| Formula | Case | Theory | Remark | Result |
|---|---|---|---|---|
| aqueous [Cu(CH5N)(H2O)5]²⁺ | octahedral, doublet, ligand bound by 1 amine N; ligand, in any protonation state: methylamine | B3LYP-D4/C-PCM with no outer waters | - | highest harmonic wavenumber 3838 cm-1 |
| pristine Ru(0001) slab | band of the skeletal bend at B bonded to two F and Ru (mixed with the skeletal bend at Ru bonded to B and 9 Ru; the lower in wavenumber of 2 such; one mode per cell) at the reacting site before the step F* + BF2* → BF3 (earlier: BF3 dissociates at its bond to F), 1.0 nm² supercell | GGA-PBEsol | such values missed their lab check in r2SCAN+rVV10 | harmonic wavenumber 411 cm-1 |
| missing O atom with 2 F atoms added, near the boundary of amorphous HfO₂ on amorphous InGa₃Zn₂O₈ | within non-crystalline HfO₂, 5.8 Å from interface no. 1 | HSE | one site in one model; a lower structure may be missing; not checked against measurements | binding energy (positive if bound) relative to 2 separate atoms of interstitial F 4.0 Å into the amorphous HfO2 (Fermi level at the VBM of amorphous InGa3Zn2O8) -4.44 eV; binding energy (positive if bound) relative to 2 separate atoms of interstitial F 4.0 Å into the amorphous HfO2 (Fermi level at mid-gap of amorphous InGa3Zn2O8) 1.28 eV; binding energy (positive if bound) relative to 2 separate atoms of interstitial F 4.0 Å into the amorphous HfO2 (Fermi level at the CBM of amorphous InGa3Zn2O8) 1.64 eV |
| hexafluoroacetylacetone (enol) adsorbed on α-cristobalite SiO2(101) with 4.9 Si-CH3 per nm² | non-dissociative adsorption, θ = 0.61 nm⁻² | r²SCAN+rVV10 | not checked against measurements | adsorption energy (negative if bound) -0.47 eV |
| [IrCl₅(H₂O)]²⁻ in aqueous solution | octahedral coordination, spin singlet | ωB97M-V/SMD//B3LYP-D4 with no outer waters | - | lowest Wiberg bond order from Ir to Cl 0.45; highest Wiberg bond order from Ir to Cl 0.56; Wiberg bond order from Ir to water 0.28 |
| amorphous In-Ga-Zn oxide (In:Ga:Zn = 10:1:1) | O atom (neighbours In at 2.19 Å (which has 6 O), In at 2.20 Å (5 O), In at 2.25 Å (6 O)), defect-free, quenched sample 4, 1 eV broadening, energy scale calibrated to ZnO's measured peak | r²SCAN with half a core hole | such values missed their lab check; a learned potential made the glass | onset of the O K-edge absorption (where the cross-section reaches 0.25 Mb) 530.88 eV; centroid of the O K-edge absorption (over 528 to 548 eV) 537.79 eV; peak energy of the O K-edge absorption (1st of 3 peaks) 533.0 eV; peak energy of the O K-edge absorption (2nd of 3 peaks) 535.9 eV; peak energy of the O K-edge absorption (3rd of 3 peaks) 539.2 eV |
| monoclinic zirconium oxide | substitutional Fe impurity at the Zr site, charge +1, spin 5/2, about C1 symmetry, nucleus: Zr with 7 O at 2.04 to 2.29 Å, 3.15 Å from the atom with the most spin | PBEsol on HSE06 geometries | not a gapped ground state in this method | net spin on the atom (in its Voronoi cell) 0.002 electrons |
| pristine tungsten (110) substrate | surface W atom (bonded to 10 W, and to C and O of the adsorbate; 0.1 Å above the adsorbate-free surface's top heavy atom; one of 3 alike) beside the adsorbed product of the step Ru(dmbd)(CO)3 → Ru(dmbd)(CO)2* + CO* (dmbd = 2,3-dimethylbutadiene), surface coverage 0.88 nm⁻² | r²SCAN ΔSCF on r²SCAN+rVV10 geometries | its lab check passed, but had no case like this; the product may have lower forms | core-level W 4f7/2 binding energy (from the Fermi level, calibrated to one measured line) 31.33 eV; core-level W 4f7/2 binding-energy shift (relative to the substrate's own line) -0.06 eV; initial-state part of the W 4f7/2 shift (relative to the substrate's own line) 0.07 eV; final-state (screening) part of the W 4f7/2 shift (relative to the substrate's own line) -0.13 eV |
| bare silicon (001) surface with a 2×1 reconstruction | band of the wag of SiH2 bonded to Si (mixed with the wag of H bonded to two Si; one mode per cell) at the reacting site after the step Si2H6(g) → Si2H5* + H* (at the two atoms of one dimer (bare Si and bare Si)), 2.4 nm² supercell | r²SCAN+rVV10 | the product may have lower forms | share of the named motion in the band 48 % |
| β-Si₃N₄(0001) functionalized with NH₂ at 6.0/nm² and NH at 6.0/nm² | band of the N-H stretch of weakly hydrogen-bonded NH bonded to two Si (2 modes per cell) at the reacting site before the step N-H* + Si(nPr)Cl3 → N-Si(nPr)Cl2* + HCl, 1.5 nm² supercell | GGA-PBEsol | not checked against measurements; rough, from few k-points | infrared intensity (per cell, summed over both in-plane directions) 860 km/mol |
| MoCp adsorbed on Si-terminated Mo5Si3(110) | - | optB88-vdW//rev-vdW-DF2 | the same calculation in rev-vdW-DF2 missed its lab check | formation energy (against Mo(s), CH4(g) and H2(g)) 4.22 eV |
| a-InGaZnO (In:Ga:Zn = 2:1:1) | O atom (bonded to 1 In, 1 Ga and 1 Zn at 1.83 to 2.11 Å), no defects, quench #4 | HSE06 on r²SCAN geometries | such values missed their lab check; a learned potential made the glass | quadrupole coupling C_Q of ¹⁷O -4.71 MHz |